DFT results

When a (101) film of PtV₈ (about 11 Å thick ({310} on the underlying cubic axes)) is calculated with LDA (VWN), the near-Fermi-level density of states (DOS, window half-width ≈ 0.2 eV) is 1.124 states/eV per atom.
We ran optB88-vdW on a (100) film of CaAuZn3 (about 8 Å thick, with Pt for the outermost Au) (remark: doubtful) and found that its near-Fermi-level density of states (DOS, window half-width ≈ 0.2 eV) is 0.345 states/eV per atom.
When a (010) film of In₂ZnPdPt₂Hf₃ (about 13 Å thick ({10-10} on the underlying hexagonal axes), with Tl for the outermost In) is calculated with vdW-DF-cx, the near-Fermi-level density of states (DOS, window half-width ≈ 0.2 eV) is 0.667 states/eV per atom.
We ran HSEsol on PdCo₄ in #166 (remark: doubtful: the cells may be in different spin or electronic states, so their differences needn't come from the stated change) and found that its near-Fermi-level density of states (DOS, window half-width ≈ 0.2 eV) is 0.561 states/eV per atom, its spin polarisation near the Fermi level is -61.95 % and its largest on-site spin moment is 2.158 μB.
When the (010) surface of Rh5Cu in C2/m (3.8 Å film) is calculated with BEEF-vdW, the near-Fermi-level density of states (DOS, window half-width ≈ 0.2 eV) is 2.075 states/eV per atom.
We ran GGA-PBEsol on the (110) face of AlRhRuTi in #216 (4.3 Å film) and found that its near-Fermi-level density of states (DOS, window half-width ≈ 0.2 eV) is 0.716 states/eV per atom.
We ran r²SCAN on a (110) film of Al₅Cu₂Ni₂Ru (about 8 Å thick (on the ordered crystal's own axes), with Ti for the outermost Al) and found that its near-Fermi-level density of states (DOS, window half-width ≈ 0.2 eV) is 0.562 states/eV per atom.
When the (110) face of NiPt₄ in #87 (8.6 Å film) is calculated with GGA-PBEsol, the near-Fermi-level density of states (DOS, window half-width ≈ 0.2 eV) is 1.820 states/eV per atom, the spin polarisation near the Fermi level is -13.57 % and the largest on-site spin moment is 0.560 μB.
We ran GGA-PBEsol on the (110) face of Nb₂CN in #36 (4.1 Å film) and found that its near-Fermi-level density of states (DOS, window half-width ≈ 0.2 eV) is 0.689 states/eV per atom.
We ran HSE on the (100) face of In₈Au in #139 (14.7 Å film) and found that its near-Fermi-level density of states (DOS, window half-width ≈ 0.2 eV) is 0.372 states/eV per atom.
When a (11-20) film of AlCoIr₂ (about 8 Å thick, with Ag for the outermost Al) is calculated with r²SCAN, the near-Fermi-level density of states (DOS, window half-width ≈ 0.2 eV) is 0.797 states/eV per atom, the spin polarisation near the Fermi level is -6.64 % and the largest on-site spin moment is 2.049 μB.
When the (010) face of alpha-lithium iridate (4.2 Å film) is calculated with GGA-PBEsol, the near-Fermi-level density of states (DOS, window half-width ≈ 0.2 eV) is 0.963 states/eV per atom.
When the (110) face of Al₅TaTi₄ in #10 (7.7 Å film) is calculated with HSE, the near-Fermi-level density of states (DOS, window half-width ≈ 0.2 eV) is 0.515 states/eV per atom.
We ran r²SCAN on NbVO₄ in #35 and found that its near-Fermi-level density of states (DOS, window half-width ≈ 0.2 eV) is 0.159 states/eV per atom, its spin polarisation near the Fermi level is 99.63 % and its largest on-site spin moment is 1.589 μB.
We ran r²SCAN on the (101̄0) face of TaN (tantalum nitride) in #189 (7.5 Å film) and found that its near-Fermi-level density of states (DOS, window half-width ≈ 0.2 eV) is 0.352 states/eV per atom.
We ran GGA-PBEsol on the (101̄0) face of AuNi₂PtSc₄ in #166 (3.9 Å film) and found that its near-Fermi-level density of states (DOS, window half-width ≈ 0.2 eV) is 0.894 states/eV per atom.
When L21 GaMnCo₂ is calculated with r²SCAN, the near-Fermi-level density of states (DOS, window half-width ≈ 0.2 eV) is 0.607 states/eV per atom, the mean Fermi speed is 2.277 10⁵ m/s, the spin polarisation near the Fermi level is 27.72 % and the largest on-site spin moment is 2.971 μB. Experimentally, it has an ordered moment of 3 μB (L21, for Mn).
When Pd₂Nb₅ in #139 is calculated with MS-PBEl, the near-Fermi-level density of states (DOS, window half-width ≈ 0.2 eV) is 0.893 states/eV per atom.
When Ir₂WTi₃ in #123 is calculated with GGA-PBEsol, the near-Fermi-level density of states (DOS, window half-width ≈ 0.2 eV) is 0.662 states/eV per atom.
We ran EV93 on the (112̄0) face of Al₃AgNiPt in #156 (4.3 Å film) (remark: doubtful) and found that its near-Fermi-level density of states (DOS, window half-width ≈ 0.2 eV) is 0.719 states/eV per atom.
We ran r²SCAN on the (110) face of Sc₄Y₅Mg in #123 (7.3 Å film) and found that its near-Fermi-level density of states (DOS, window half-width ≈ 0.2 eV) is 2.034 states/eV per atom.
When the (110) surface of AgCu7 in P4/mmm (3.7 Å film) is calculated with HSE, the near-Fermi-level density of states (DOS, window half-width ≈ 0.2 eV) is 0.229 states/eV per atom.
When the (0001) face of Ru₃Ta in #166 (15.4 Å film) is calculated with HSE, the near-Fermi-level density of states (DOS, window half-width ≈ 0.2 eV) is 0.727 states/eV per atom.
We ran r²SCAN on the (100) face of CoSn₂ (cobalt distannide) in #140 (12.6 Å film) and found that its near-Fermi-level density of states (DOS, window half-width ≈ 0.2 eV) is 0.646 states/eV per atom.
When the (112̄0) face of Zn₂Sr in #191 (11.1 Å film) is calculated with MVS, the near-Fermi-level density of states (DOS, window half-width ≈ 0.2 eV) is 0.682 states/eV per atom.
We ran LDA on ordered W₀.₅Mo₀.₅GeSi in #38 and found that its near-Fermi-level density of states (DOS, window half-width ≈ 0.2 eV) is 0.139 states/eV per atom.
We ran r2SCAN+SOC on the (100) face of Zn₂LaMg₂ in #139 (6.5 Å film) and found that its near-Fermi-level density of states (DOS, window half-width ≈ 0.2 eV) is 0.757 states/eV per atom.
We ran r²SCAN on niobium gallium carbide MAX phase in #194 and found that its near-Fermi-level density of states (DOS, window half-width ≈ 0.2 eV) is 0.420 states/eV per atom.
When the (101) face of γ-zirconium monohydride (5.4 Å film) is calculated with WC, the near-Fermi-level density of states (DOS, window half-width ≈ 0.2 eV) is 1.060 states/eV per atom.
We ran GGA-PBEsol on Sn₃Rh₂IrSc₃ in #189 and found that its near-Fermi-level density of states (DOS, window half-width ≈ 0.2 eV) is 0.663 states/eV per atom, its shear modulus (VRH average) is 44.16 GPa, its modulus of elasticity (Hill average) is 119.1 GPa, its elastic constant C11 is 216.6 GPa, its elastic constant C12 is 121.1 GPa and its elastic constant C13 is 111.7 GPa.
We ran HSE12s on the (100) surface of Zr2Ni2Au in P4/mbm (10.4 Å film) and found that its near-Fermi-level density of states (DOS, window half-width ≈ 0.2 eV) is 0.502 states/eV per atom.
When a (100) film of AlMn₂Si (about 8 Å thick (on the ordered crystal's own axes)) is calculated with GGA-PBEsol, the near-Fermi-level density of states (DOS, window half-width ≈ 0.2 eV) is 0.742 states/eV per atom, the spin polarisation near the Fermi level is -10.94 % and the largest on-site spin moment is 2.692 μB.